First-principles data

compound & symmetry & case & functional & remark & result \\
\hline
ordered ZrI0.5Cl0.5Br2 & #38 & - & vdW-DF2 & doubtful: the cells may differ in a second way, such as a distortion that only some of them made, so their differences needn't come from the stated change & energy relative to the composition-weighted average of ZrIBr2 and ZrClBr2 in their Cmcm forms 2.317 meV/atom \\
CuMgNaF6 & #149 & - & HSE06 & - & V/N 13 A^3/atom \\
MgPb3S2Se2 & R-3m & - & PET-OMat-S (machine-learned potential) & - & minimum optical phonon frequency ω_min at the Γ point (imaginary modes negative) 40.04 cm⁻¹ \\
LiPoO2Br & P21/m & (001) surface, 21.5 Å film & PET-MAD-S 1.6 (machine-learned potential) & - & γ_surf 0.7 J/m2 \\
Sn8Nb4S12Se11Cl & #156 & - & LDA & - & electronic density of states near the Fermi level (within about 0.4 eV) 0.241 states/eV per atom \\
Al5Ni2Lu & #71 & - & PBEsol+DMFT & - & largest lasting magnetic moment of any d shell in the paramagnetic regime 0.026 Bohr magnetons; highest instantaneous on-site magnetic moment of the d electrons 0.936 Bohr magnetons; m*/m_band 1.050 \\
MoKCs2F6 & #225 & neutral F monovacancy, 30-atom cell & r²SCAN & - & total magnetization of the cell 10 Bohr magnetons; largest on-site spin moment 2.213 Bohr magnetons \\
MoW4Ta2 & #166 & Nb on the W site (next to 3 Mo, 4 Ta and 7 W), 1 in 16 & r²SCAN & - & cell parameter a 4.514 angstrom; c 19.53 angstrom; ⟨dNN⟩ (dopant site, 14-fold coordination) 2.966 angstrom; per-atom volume change ΔV/V0 0.351 % \\